rev-vdW-DF2//r²SCAN+rVV10 predicts that the reaction O-H* + O-SiCl3* → (O)2SiCl2* + HCl (later ligand exchange; following O-H* + SiCl4 → O-SiCl3* + HCl; the grafted Si is bonded to one O of the surface) on α-cristobalite SiO2(101) surface with a single-silanol density of 4.9 nm⁻² (1.63 nm² surface cell) (remark: not checked against measurements) has a reaction energy (to the separated products) of 0.26 eV, a reaction energy (to the adsorbed products, before desorption) of -0.03 eV and a desorption energy of the gaseous product of 0.30 eV. rev-vdW-DF2 predicts that H elimination from adsorbed SiH3CH3 to adsorbed SiH2CH3 on Si-terminated PtSi(011) (lattice axes b < a < c) carrying 5.1 F/nm² (surface cell area 1.58 nm²) (remark: not checked against measurements; it may split as it lands) has a reaction energy (each species adsorbed separately) of 0.02 eV. r²SCAN on r²SCAN+rVV10 geometries predicts that the reaction Zr-O + HBr → Zr-Br + H-O of one molecule with one Zr-O bond in ZrO2 in the amorphous state (at one 1.94 Å bond picked for a low transition state, with the attacked Zr bonded to 6 O, and the leaving O to 2 Zr at an angle of 150° to the bond) (remark: the same calculation in r2SCAN+rVV10 missed its lab check on reaction energies; a learned potential made the glass; other bonds change too; the search is unsure in glasses with a metal; the molecule falls apart with no barrier; the attacked bond doesn't fully break) has a reaction energy (from the free gas and the empty glass, negative if favourable) of 0.09 eV. r²SCAN+rVV10 gives the etch step *RuF3 + *F → RuF4(g) (the Ru is an adatom, and takes F from the terrace) on F-covered RuAl(110) (4.0 F/nm² on the terrace) (1.00 nm² surface cell) (remark: not checked against measurements; r2SCAN+rVV10's magnetism here may be an artefact; the open-shell product is less sure) a reaction energy (to the separated products) of 5.73 eV and a desorption energy of the gaseous product of 4.69 eV. RPBE//rev-vdW-DF2 predicts that the reaction CH3OH* → CH3* + OH* on Ru(0001) precovered with 1.3 dmbd per nm² (1.59 nm² cell, dmbd: 2,3-dimethylbutadiene) (remark: not checked against measurements) has a reaction energy (each species adsorbed separately) of -0.53 eV. ωB97M-V//r²SCAN+rVV10 predicts that the reaction O-H* + Si2Cl6 → O-Si(SiCl3)Cl2* + HCl (first ligand exchange; SiCl3 = trichlorosilyl) on GaN(0001), with OH on three in four of the top Ga atoms and H2O on the rest (1.05 nm² cell) (remark: not checked against measurements; the polar slab has an unscreened field) has a reaction energy (from the separated reactants to the separated products) of -0.75 eV. r²SCAN+rVV10//rev-vdW-DF2 predicts that the reaction CHN(CH)CH2CHN* → CHN(CH)CHCHN* + H* on Co/Si-terminated CoSi2(110) (remark: not checked against measurements) has a reaction energy (each species adsorbed separately) of -0.12 eV. rev-vdW-DF2//r²SCAN+rVV10 gives the etch step *Al + *OH + HF(g) → *Al-F + H2O(g) (HF turning OH into H2O; once the site has reacted with 1 HF) on bare (1-102) surface of α-Al2O3 (1.22 nm² surface cell) (remark: not checked against measurements; other bonds change too) a reaction energy (from the separated reactants to the separated products, at the best site found) of 0.13 eV. RPBE//rev-vdW-DF2 gives the reaction Rh(cyclo[C(CHCH3)CHCHCHCH])(cod)* → Rh(cod)* + cyclo[C(CHCH3)CHCHCHCH]* on Rh(211) (cod: 1,5-cyclooctadiene) (remark: this method puts whole depositions too far uphill; a bond is so stretched that an adsorbate may be little more than its pieces; an adsorbate's ring lies on the surface, and has nearly left its metal) a reaction energy (each species adsorbed separately) of -1.24 eV. optB88-vdW//rev-vdW-DF2 gives the reaction Ir(cyclo[CCH2CH2CHCHCH2CH2CH])(Cp)* → Ir(Cp)* + cyclo[CCH2CH2CHCHCH2CH2CH]* on Ir(100) (remark: this method puts whole depositions too far uphill; an adsorbate's ring lies on the surface, and has nearly left its metal) a reaction energy (each species adsorbed separately) of -0.24 eV. optB88-vdW//rev-vdW-DF2 gives hydrogen transfer from adsorbed SiHN(CH2CH(CH3)(O))(CH3)2 to the Ni(111) surface leaving adsorbed SiN(CH2CH(CH3)(O))(CH3)2 (remark: not checked against measurements) a reaction energy (each species adsorbed separately) of -0.19 eV. RPBE//r²SCAN+rVV10 gives the etch step (*Ge)(*GeF)(*Si)SiF + H(g) → (*Ge)(*GeF)SiHF + *Si• (H• breaking the Si-Si back bond) on Si0.5Ge0.5(100)-(2×1), with one F on each dimer atom (at a site with one Si that starts bonded to F at 1.59, Si at 2.35, Ge at 2.39 and Ge at 2.47 Å, whose 2.35 Å bond breaks, 1.22 nm² cell) (remark: not checked against measurements; one random arrangement of the alloy) a reaction energy (from the separated reactants to the product) of -1.00 eV and a reaction energy (from the separated reactants to the product, at the best site found) of -1.08 eV. optB88-vdW//rev-vdW-DF2 gives the reaction Cu(acac)2* + H* → Cu(acac)* + Hacac* on Al-terminated θ-CuAl2(001) (Hacac: acetylacetone (enol), acac: acetylacetonate) (remark: this method puts whole depositions too far uphill; the surface itself rearranges) a reaction energy (each species adsorbed separately) of -0.62 eV. ωB97M-V//r²SCAN+rVV10 predicts that the reaction SiH4(g) → SiH3* + H* (dissociative adsorption; SiH3 goes to the N atom and H to the In atom) at two bonded surface atoms (bare In and bare N) on clean InN (11-20) (1.40 nm² surface cell) (remark: not checked against measurements) has a reaction energy (from the separated reactants to the product) of -2.32 eV. optB88-vdW//rev-vdW-DF2 gives WO2Cl2* + AlH2* → AlH2Cl* + WO2Cl* on W(110) (remark: this method puts whole depositions too far uphill; a pose with a barely broken bond is lower) a reaction energy (each species adsorbed separately) of -0.67 eV. HSE06-D3(BJ)//r²SCAN+rVV10 gives the etch step (*NH)(*O)SiF2 + HCl(g) → (*NH)SiClF2 + *OH (HCl breaking the Si-O back bond; once the site has reacted with 1 HF) on amorphous Si2N2O surface with 1.7 NH2/nm², 3.4 OH/nm² and 3.4 NH/nm² (at the Si initially bonded to F at 1.58 and 1.60 Å, O at 1.62 Å and N at 1.68 Å, breaking its 1.62 Å bond, 1.18 nm² cell) (remark: not checked against measurements; its edge-sharing tetrahedra may be unusually reactive; one patch of a glass that a learned potential made; one site of one small amorphous model; the surface is metastable, as it has a lower form) a reaction energy (from the separated reactants to the product) of 0.07 eV. ωB97M-V//r²SCAN+rVV10 gives the ligand transfer F* + Hacac → acac* + HF, which hands acac to a top Ga atom (originally bonded to 5 F) on non-crystalline GaF3 (1.39 nm² surface cell) (remark: not checked against measurements; one site of one small amorphous model; other bonds change too; the product has a lower form) a reaction energy (from the separated reactants to the separated products) of -0.01 eV and a desorption energy of the gaseous product of 1.09 eV. rev-vdW-DF2 predicts that Cl atom transfer from adsorbed AlClI to the Al-terminated Ni2Al3(10-11) surface, leaving AlI* (remark: this method puts whole depositions too far uphill) has a reaction energy (each species adsorbed separately) of -0.41 eV. HSE06-D3(BJ)//r²SCAN+rVV10 predicts that the reaction SiHCl2* → SiCl2* + H* (decomposition of an adsorbed fragment; the group's H moves to a surface Ge atom that is two bonds from its site, and its Si atom bonds to a surface Ge atom that is two bonds from its site) at the two atoms of one dimer (Ge-SiHCl2 and Ge-H) on otherwise clean Ge(001)-2×1 (2.56 nm² cell) (remark: not checked against measurements; a state with two lone dangling bonds may have a lower, spin-polarized form) has a reaction energy of 0.11 eV. RPBE//rev-vdW-DF2 gives the splitting of adsorbed HfBr2 into adsorbed HfBr and one bromine adatom on the silicon-terminated (210) face of HfSi (axis lengths b < c < a) (remark: this method puts whole depositions too far uphill) a reaction energy (each species adsorbed separately) of 0.98 eV. optB88-vdW//rev-vdW-DF2 predicts that the reaction acac* → CH3C(CH)O* + CH3CO* on Al-terminated NiAl(100) (acac: acetylacetonate) (remark: not checked against measurements) has a reaction energy (each species adsorbed separately) of -0.53 eV. rev-vdW-DF2 gives the surface reaction CH3OH_ads → CH3O_ads + H_ads on Mo(110) with 8.9 × 10¹⁴ cm⁻² of preadsorbed Cl (surface cell area 1.12 nm²) (remark: not checked against measurements; the layer rearranges into a higher form than its reference, and a lower one may exist) a reaction energy (each species adsorbed separately) of -0.77 eV. RPBE//rev-vdW-DF2 gives Mo(NH3)I2* → Mo(NH2)(HI)I* on the Mo/N-terminated β-Mo2N(001) surface (remark: this method puts whole depositions too far uphill) a reaction energy (each species adsorbed separately) of 1.17 eV. rev-vdW-DF2 gives Al(CH3)2F(ads) → Al(CH3)F(ads) + CH3(ads) on mixed-terminated (Al/Co) CoAl(110) (remark: this method puts whole depositions too far uphill) a reaction energy (each species adsorbed separately) of -0.82 eV. r²SCAN+rVV10 gives the etch step (*Si)(*SiF)SiF2 + F(g) → (*Si)SiF3 + *SiF• (F• breaking the Si-Si chain bond; once the site has reacted with 1 F2) on F-terminated Si(110) (one F per surface Si atom) (1.25 nm² surface cell) (remark: not checked against measurements) a reaction energy (from the separated reactants to the product) of -3.95 eV. HSE06-D3(BJ)//r²SCAN+rVV10 gives the etch step (*N)SiF3 + HF(g) → *NH + SiF4(g) (HF breaking the last Si-N back bond; once the site has reacted with 2 HF) on a-Si3N4 (NH2 areal density = 4.3 nm⁻², NH areal density = 4.3 nm⁻²) (at the Si atom initially coordinated to three F at 1.58, 1.58 and 1.58 Å and one N at 1.67 Å, breaking the 1.67 Å bond, 1.16 nm² supercell) (remark: not checked against measurements; its edge-sharing tetrahedra may be unusually reactive; one patch of a glass that a learned potential made; one site of one small amorphous model; the surface is metastable, as it has a lower form) a reaction energy (from the separated reactants to the separated products) of 0.03 eV, a reaction energy (from the separated reactants to the adsorbed products, before desorption) of -0.34 eV and a desorption energy of the gaseous product of 0.38 eV. optB88-vdW//rev-vdW-DF2 gives SiH2Cl* → SiHCl* + H* on the Si/Ti-terminated C54-TiSi2(131) surface (lattice parameters a < b < c) (remark: not checked against measurements) a reaction energy (each species adsorbed separately) of -0.25 eV. rev-vdW-DF2 predicts that the surface reaction Si3H8* → SiH3SiH2SiH2* + H* on the (110) face of CsCl-type RuSi with mixed Ru–Si termination and 6.2 preadsorbed CO per nm² (surface cell area 0.97 nm²) (remark: not checked against measurements; it may split as it lands) has a reaction energy (each species adsorbed separately) of -0.37 eV. PBE0-D3(BJ) on r²SCAN+rVV10 geometries predicts that the reaction Si-O + HBr → Si-Br + H-O of one molecule with one Si-O bond in organosilicate glass (SiCOH) with CH3/Si = 1/3 (Si30C10O55H30 model) (single site chosen for low product energy, bond length: 1.63 Å, attacked Si coordination: 3 O + 1 C, leaving O coordination: 2 Si, bond angle at that O: 151°) (remark: the same calculation in r2SCAN+rVV10 missed its lab check on reaction energies; the glass is a bond-switching model) has a reaction energy (from the free gas and the empty glass, negative if favourable) of -0.44 eV. ωB97M-V//r²SCAN+rVV10 gives the etch step (*F)(*P)(*PF)2InF2 → the surface without it + InF3(g) (InF3 leaving; once the site has reacted with 3 F2) on InP(110) at zero adsorbate coverage (1.47 nm² surface cell) (remark: not checked against measurements; it's only for a move to another site; other bonds change too) a reaction energy (to the adsorbed products, before desorption) of 0.41 eV. optB88-vdW//rev-vdW-DF2 gives the reaction Al(CH3)3F* → Al(CH3)3* + F* on Al-terminated D023-ZrAl3(110) (remark: this method puts whole depositions too far uphill) a reaction energy (each species adsorbed separately) of -0.12 eV. RPBE//rev-vdW-DF2 gives adsorbed NiCl2 reacting with adsorbed Si to give adsorbed NiCl plus adsorbed SiCl on the Si-terminated (111) surface of NiSi2 precovered with 15.6 Si per nm² (surface cell area 1.15 nm²) (remark: this method puts whole depositions too far uphill; an adsorbed state may be short-lived; it may split as it lands; the surface itself rearranges) a reaction energy (each species adsorbed separately) of -0.66 eV.